Compound  Space group  Functional  Assured electron density-of-states effective mass (HSE06) [m₀]  HSE06 minimum same-k energy spacing from the lowest conduction band to the next near the conduction band minimum (up to 5 eV) [eV]
BiGaGe$_{7}$O$_{18}$  P$\bar{1}$  hybrid DFT (HSE06)  0.33  0.27